Simulation summary

We ran r2SCAN+rVV10//rev-vdW-DF2 on the reaction NH2* → NH* + H* on N-terminated ε-TaN(10-11) (remark: not checked against measurements) and found that its reaction energy at infinite separation of the adsorbed species is -0.66 eV.
When O-covered Pt(111) at a coverage of 22.5 O atoms/nm², starting from the clean surface (0.80 nm² cell) is calculated with rev-vdW-DF2//r2SCAN+rVV10 (remark: a rebuilt layer, which a real surface needn't reach; r2SCAN+rVV10 missed its lab check on level shifts; r2SCAN+rVV10's magnetism here may be an artefact), the E$_{vac}$ − E$_{F}$ is 6.30 eV and the work function change relative to the unmodified surface is 0.37 eV.
When the N–Mg complex (N$_\text{O}$–Mg$_\text{Si}$) in alpha-quartz silicon dioxide (P3$_{2}$21, #154) (charge +2, spin 1/2, about C1 symmetry, nucleus: Si with 4 O at 1.60 to 1.69 Å, 2.65 Å from the atom with the most spin) is calculated with r2SCAN on HSE06 geometries (remark: the isotropic part lacks core polarization), the isotropic ²⁹Si hyperfine parameter A$_{iso}$ is -85.4 MHz and the axial component b of the ²⁹Si hyperfine tensor (A∥ = a + 2b) is -6.20 MHz.
We ran ωB97M-V//r2SCAN+rVV10 on the reaction O-H* + Ru(EtCp)2 → O-Ru(EtCp)* + EtCpH (Ru(EtCp)2 = bis(ethylcyclopentadienyl)ruthenium) at a full inhibitor layer of (dimethylamino)trimethylsilane (bound by SiMe3(NMe2) + H* → SiC3H9* + C2H7N; 2.7 per nm²) on amorphous Al$_{2}$O$_{3}$ with 7.2 OH per 100 Å² of surface (1.11 nm² cell) (remark: not checked against measurements; one patch of a glass that a learned potential made; the slab has a lower form) and found that its ΔE, separated reactants → separated products is 1.85 eV.
When C40 vanadium disilicide (averaged over orientations, single crystal with fully diffuse surfaces) is calculated with RPBE + a Boltzmann size-effect model (remark: not checked against measurements; its bulk resistivity comes from a calculation that missed its lab check), the resistivity of a 5 nm wide square wire at 295 K is 93.7 μΩ cm, the resistivity of a 10 nm wide square wire at 295 K is 74.9 μΩ cm, the resistivity of a 20 nm wide square wire at 295 K is 65.6 μΩ cm and the resistivity of a 50 nm wide square wire at 295 K is 60.3 μΩ cm.
When decomposition of surface-bound CO to atomic C and O on the aluminum-terminated (110) facet of Al$_{3}$Ti is calculated with rev-vdW-DF2 (remark: not checked against measurements), the reaction energy at infinite separation of the adsorbed species is -1.20 eV.
When antiparallel BL PtSe$_{2}$ in the AbC AcB → AbC BaC sliding transition (at +4% biaxial strain, sites lettered from the bottom, anions in capitals) is calculated with LDA (remark: not checked against measurements), the 2D elastic stiffness constant C$_{11}$ of the monolayer is 67.8 N/m and the 2D elastic stiffness constant C$_{12}$ of the monolayer is 10.8 N/m.
When the gas-phase dissociation Ti(C5Me5) → Ti + C5Me5 is calculated with PBE0-D3(BJ)//ωB97X-D3(BJ) (remark: not checked against measurements; a ground state's spin is unsure), the bond dissociation energy at 0 K is 3.56 eV.
We ran binary-encounter-Bethe (BEB) theory on Hartree-Fock orbitals with an ωB97M-V threshold on gaseous SiCl(NMe2)3 (name: chlorotris(dimethylamino)silane) (remark: not checked against measurements) and found that its total electron-impact ionization cross section at the peak is 28.9 Å² and its electron impact energy at maximum σ$_{ion}$ is 75 eV.
We ran transition-state theory on r2SCAN+rVV10 on tetrakis(tert-butoxo)hafnium adsorbed on a full inhibitor layer of trimethoxy(propyl)silane (bound by Si(nPr)(OMe)3 + H* → SiC5H13O2* + CH4O; 2.5 per nm²), less one molecule per cell, on amorphous HfO$_{2}$ with 6.7 OH per 100 Å² of surface (1.19 nm² cell, gas at 10 Pa) (remark: not checked against measurements; crowded by its periodic images; one patch of a glass that a learned potential made; with estimated vibrations) and found that its log10(θ) at adsorption-desorption equilibrium for the intact molecule, 250 °C, reactions ignored is -6.8.
We ran B2GP-PLYP-D3(BJ)//ωB97X-D3(BJ) on gaseous MoF3Cl⁻ (quartet, anion of: chlorotrifluoromolybdenum) (remark: the doublet is spin-contaminated, so the true gap may differ much) and found that its ΔE$_{el}$(quartet → doublet) is 0.50 eV.
We ran r²SCAN on a Ga atom (neighbours O at 1.84, 1.85, 1.87 and 1.88 Å; nearest metal In at 3.00 Å; 2.71 Å from the defect) at interstitial H (charge 0; as H on metal; nearest metals In at 2.2 Å, Ga at 2.7 Å, Ga at 2.9 Å, Zn at 3.0 Å and Zn at 3.0 Å) in amorphous In-Ga-Zn-O (In:Ga:Zn = 1:3:2) (remark: a learned potential made the glass; this method's Ga and In couplings were 30 to 70% too small in two measured radicals; the isotropic part lacks core polarization; this form is never the stable one in HSE06) and found that its isotropic ⁶⁹Ga hyperfine interaction A$_{iso}$ is -21.8 MHz, its smallest-magnitude ⁶⁹Ga A-tensor principal value is -21.2 MHz, its ⁶⁹Ga hyperfine tensor eigenvalue of second-largest magnitude is -21.8 MHz and its principal value of A(⁶⁹Ga) with the largest magnitude is -22.4 MHz.